Simulation summary

Calculations on trigonal SrPbCd2O2S2 (No. 156) (keeping the SrPbZn2O2S2 lattice) with HSE06+BSE yield an index of refraction n at a wavelength of 589 nm accounting for electron-hole attraction of 2.764. Calculations on GeSiO4 (Cmmm) (+3% shear strain between [001] and [100]) with HSE06+BSE yield an index of refraction n at a wavelength of 589 nm accounting for electron-hole attraction of 1.933. Calculations on orthorhombic tantalum pentoxide (No. 59) (ε_biax = -1.6% in the (100) plane) with HSE06+BSE yield an index of refraction n at a wavelength of 589 nm accounting for electron-hole attraction of 2.314. When unstrained Ta2O5 (phase not stated) is measured, the refractive index is 2.28 (at 400 nm). With HSE06+BSE, we obtain for orthorhombic aluminum tetraoxycarbide (No. 36) (+1% biaxial (001) strain at constant perpendicular cell length) an index of refraction n at a wavelength of 589 nm accounting for electron-hole attraction of 1.911. Experiment gives unstrained Al4CO4 (orthorhombic) a refractive index of 2.01 (at 589 nm, greatest principal value).